DFT results

Within the learned potential PET-MAD (on structures that it relaxed and DFT didn't), TaOsSi (Pnma) (ion: Cu, by: interstitial) is found to have a migration barrier for interstitial Cu, by a learned potential of 1.38 eV and a migration barrier for interstitial Cu in all three directions, by a learned potential of 2.42 eV.

Within the learned potential PET-MAD (on structures that it relaxed and DFT didn't), ordered Ta$_{0.5}$Nb$_{0.5}$N (P$\bar{6}$m2, #187) (ion: Cu, by: interstitial) is found to have a migration barrier for interstitial Cu, by a learned potential of 3.05 eV and a migration barrier for interstitial Cu in all three directions, by a learned potential of 4.53 eV.

Within the learned potential PET-MAD (on structures that it relaxed and DFT didn't), IrOsRe (Pnma, #62) (ion: Cu, by: interstitial) is found to have a migration barrier for interstitial Cu, by a learned potential of 0.68 eV and a migration barrier for interstitial Cu in all three directions, by a learned potential of 0.96 eV.

Within the learned potential PET-MAD (on structures that it relaxed and DFT didn't), Ta$_2$Ti$_3$N$_6$ (I$\bar{4}$m2, #119) (ion: Cu, by: interstitial) is found to have a migration barrier for interstitial Cu, by a learned potential of 0.49 eV.